First-principles data

NdMg12 [I4/mmm], (301) surface by r2SCAN → E_surf 0.9 J/m^2
HoSc2Fe9 [No. 166], (11-23)-oriented surface by r2SCAN → E_surf 2.1 J/m^2
MoO(PO4) [Cc], (010) surface by r2SCAN+U → E_surf 1.0 J/m^2
hexagonal MnPtGa [No. 194], (11-24)-oriented surface by r2SCAN → E_surf 1.4 J/m^2
La3AgSiS7 [P63], (10-10) surface by r2SCAN+rVV10 → E_surf 0.8 J/m^2
HfWRe [No. 74], (112)-oriented surface by r2SCAN → E_surf 3.2 J/m^2
Y3BiO6 [R-3], (11-20) surface by r2SCAN → E_surf 0.9 J/m^2
Ba2GeSe4 [No. 11], (10-1)-oriented surface by r2SCAN+rVV10 → E_surf 0.3 J/m^2
Ca2PdGa3 [No. 8], (001)-oriented surface by r2SCAN → E_surf 0.8 J/m^2
TaNb2B4 [No. 71], (110)-oriented surface by r2SCAN → E_surf 2.9 J/m^2
LiCo4O8 [No. 166], (0001)-oriented surface by r2SCAN → E_surf 0.3 J/m^2
VNi2Ir [I-4m2], (001) surface, no spin by r2SCAN → E_surf 2.9 J/m^2
LaBi3Ni4O12 [No. 1], (1-12)-oriented surface by r2SCAN+U+rVV10 → E_surf 1.2 J/m^2
Sr2Ca4N3Cl3 [P-3m1], (10-13) surface by r2SCAN → E_surf 0.6 J/m^2
Hf3Al3C [No. 227], (111)-oriented surface by r2SCAN → E_surf 1.8 J/m^2
barytocalcite BaCa(CO3)2, (001)-oriented surface by r2SCAN+rVV10 → E_surf 0.7 J/m^2
SrAg26F27 [No. 225], (110)-oriented surface by r2SCAN → E_surf 0.5 J/m^2
Mg2NF [No. 141], (001)-oriented surface by r2SCAN → E_surf 1.0 J/m^2
Th2ZnGa3 [No. 69], (102)-oriented surface by r2SCAN+rVV10 → E_surf 1.5 J/m^2
Ce3GeTe2 [C2/m], (10-1) surface by r2SCAN → E_surf 0.6 J/m^2
NbPd6Ag [Cmmm], (101) surface by r2SCAN → E_surf 1.5 J/m^2
Zn16Se15Br [Cm], (001) surface by PBEsol → E_surf 0.3 J/m^2
spinel CdAl2Se4, (100)-oriented surface by r2SCAN → E_surf 0.5 J/m^2
Hf2Al [I4/mcm], (312) surface by PBEsol → E_surf 2.0 J/m^2
CuAu6In2 [No. 136], (100)-oriented surface by r2SCAN → E_surf 0.8 J/m^2
PtBiSb [No. 198], (211)-oriented surface by PBEsol → E_surf 0.9 J/m^2
K3In2Te4 [P-1], (010) surface by r2SCAN → E_surf 0.2 J/m^2
Mg3Mn4Si4 [No. 71], (101)-oriented surface by r2SCAN → E_surf 1.3 J/m^2
In3Ga5O12 [No. 230], (100)-oriented surface by r2SCAN (remark: may be polar) → E_surf 1.6 J/m^2
ThSi2 [I41/amd], (105) surface by PBEsol → E_surf 1.1 J/m^2
K3BiTe3 [No. 198], (110)-oriented surface by r2SCAN+rVV10 → E_surf 0.3 J/m^2
Zr2NbSi2 [No. 127], (221)-oriented surface by r2SCAN → E_surf 2.3 J/m^2